Crystal, System, Functional, Remark, Result
hydrolysis of the Si–Sn bond in the SiGeSn cluster model SiH3-SnH3 by H2O in aqueous solution, "3 further explicit waters, in pure water, direct path with no adduct", DLPNO-CCSD(T)/CBS//B3LYP-D4 plus ωB97M-V/SMD solvation, this method missed its lab check; the change with temperature is unreliable, log10(k_Eyring/s⁻¹) per bond at 80 °C in pure water -0.7; log10(k_Eyring/s⁻¹) per bond at 160 °C in pure water 0.6
"hydrogen-occupied oxygen vacancy (one H) in a-In-Ga-Zn-O, metal atomic ratio In:Ga:Zn = 1:3:6", "charge -1, with H bonded to Zn at 1.69 Å, Zn at 1.79 Å, and 2.52 Å from the nearest O", DFT (r2SCAN), a learned potential made the glass; this method's wavenumbers just missed their lab check, highest harmonic vibrational frequency of H 1319 cm^-1; net atomic charge of H from Bader analysis -0.43 e